DFT results

Formula & Case & Theory & Remark & Core-level Cl 2p3/2 binding energy (from the vacuum level of the adsorbate-free surface, calibrated to one measured line) [eV] \\
\hline
bare 2×2 adatom–rest-atom reconstructed (111) face of Si & Cl atom (in Cl3Si; bonded to Si; one of 3 alike) of reacted SiCl4 (split into Cl3Si (on Si) and Cl (on Si)), coverage 0.65 per nm² & r²SCAN ΔSCF on r²SCAN+rVV10 geometries & its lab check passed, but had no case like this; the real surface's full reconstruction is left out; other products may be lower & 204.63 \\
fluorinated ZnO(10$\bar{1}$0) surface of wurtzite, 11.9 F per nm² & Cl atom (bonded to Mo, and to 2 Zn of the surface) of intact adsorbed MoO2Cl2, coverage 0.75 per nm² & r²SCAN ΔSCF on r²SCAN+rVV10 geometries & its lab check passed, but had no case like this; the surface is metastable, as it has a lower form; partly dissociated, with a bond stretched by over 18%; at best metastable, as a reacted form is lower; a bond of the surface opens & 205.15 \\